At the transition-state theory on rev-vdW-DF2//r²SCAN+rVV10 level, the reaction N-GaEt2* + NH3 + NH3 → N-GaEt(NH2)* + C2H6 + NH3 (co-reactant's ligand exchange; following N-H* + GaEt3 → N-GaEt2* + C2H6; the grafted Ga is bonded to one N and one NH2 of the surface) on β-Si3N4(0001) with 6.0 NH2 and 6.0 NH per nm² (1.50 nm² cell) (remark: r2SCAN+rVV10 missed its lab check on barriers) shows a log_10 k(100 °C) for barrier crossing by the adsorbed reactant (k in s⁻¹) of -9.2, a log_10 k(200 °C) for barrier crossing by the adsorbed reactant (k in s⁻¹) of -5.0, a log_10 k(300 °C) for barrier crossing by the adsorbed reactant (k in s⁻¹) of -2.3 and a log_10 k(400 °C) for barrier crossing by the adsorbed reactant (k in s⁻¹) of -0.4.
According to transition-state theory on ωB97M-V//r²SCAN+rVV10, the reaction O-Hf(C5H5)2Me* + H2O → O-Hf(C5H5)2(OH)* + CH4 (co-reactant's ligand exchange; following O-H* + HfCp2Me2 → O-Hf(C5H5)2Me* + CH4; the grafted Hf is bonded to one O of the surface) on α-cristobalite SiO2(101) with 4.9 single silanols per nm² (1.63 nm² cell) (remark: r2SCAN+rVV10 missed its lab check on barriers; the saddle may be that of another motion) has a base-10 logarithm of the rate constant (s⁻¹) at 300 °C, with the adsorbed state as the initial state of 3.5 and a base-10 logarithm of the rate constant (s⁻¹) at 400 °C, with the adsorbed state as the initial state of 4.9.